crystal, symmetry, case, method, median free path of the heat carriers [nm], median group velocity of heat-carrying phonons [km s⁻¹], median relaxation time of heat-carrying phonons [ps]
MgV4O10, #38, for T = 300 K, r2SCAN+U, 7.7, 3.1, 3.0
MgSn(PO4)2, #12, for T = 600 K, r2SCAN, 11, 3.5, 3.5
HoPS4 (holmium thiophosphate), #142, for T = 300 K, r2SCAN, 52, 2.4, 20
RhSnTe, P21/c, at 600 K, r2SCAN, 37, 2.2, 15
Sr3LaRhO6, R-3c, at 300 K, r2SCAN, 20, 2.7, 6.7
SrGa2O4 (strontium gallate), #14, for T = 300 K, r2SCAN, 16, 2.4, 6.7
Ba3MnTi2O9, #186, for T = 300 K, r2SCAN+U, 57, 3.2, 15
Hg2GeSiP4, #82, for T = 600 K, r2SCAN, 38, 2.0, 14
MnPt3Se8, R-3m, at 600 K, r2SCAN+rVV10, 71, 2.2, 22
Sm(OH)2Cl, Pnma, at 300 K, r2SCAN, 18, 2.3, 7.8
CdIn4P4S, #160, for T = 300 K, r2SCAN+rVV10, 180, 2.2, 86
FeRh2Se4, #12, for T = 600 K, r2SCAN, 6.3, 2.3, 2.6
Mn3(BO3)2, Pnnm, at 300 K, r2SCAN+U, 21, 3.3, 5.4
TmP5 (thulium pentaphosphide), #11, for T = 600 K, r2SCAN, 41, 2.9, 12
AgCd2GaTe4, #121, for T = 300 K, r2SCAN+rVV10, 86, 1.5, 43
Ca3MnN3, #63, for T = 600 K, r2SCAN, 11, 3.6, 2.9
perovskite LuGaO3, -, for T = 300 K, r2SCAN, 47, 2.8, 16
AgNiFeF6, P-31c, at 300 K, r2SCAN+U, 6.8, 1.8, 3.9
LaNiBi, F-43m, at 300 K, r2SCAN, 12, 2.1, 6.1
CrSiF6, #2, for T = 300 K, r2SCAN+U, 11, 2.9, 3.5
CaSnS2, P21/m, at 300 K, r2SCAN+rVV10, 5.8, 2.1, 3.1
Co3Al2Si3O12 garnet, -, for T = 300 K, r2SCAN+U, 1.5, 2.5, 0.73
BaSrZn2F8, #82, for T = 300 K, r2SCAN, 5.9, 2.0, 2.7
YBiFe2O6, R3, at 300 K, r2SCAN+U, 54, 2.7, 16
LaCuTe2, #14, for T = 300 K, r2SCAN+rVV10, 32, 1.8, 16
Ba2MnO3, #15, for T = 300 K, r2SCAN+U, 31, 2.3, 8.7
ZrNF (zirconium nitride fluoride), #14, for T = 600 K, r2SCAN, 2.7, 3.7, 1.0
Al4GeO8, #12, for T = 600 K, r2SCAN, 17, 4.6, 3.6
MgAl2Se4, R-3m, at 600 K, r2SCAN+rVV10, 19, 2.2, 7.3
LaAs2P3, #11, for T = 300 K, r2SCAN, 12, 2.2, 6.4
Ce3CuSiS7, #173, for T = 300 K, r2SCAN, 66, 2.5, 17
Nd2Pt2O7, #227, for T = 300 K, r2SCAN, 170, 2.9, 59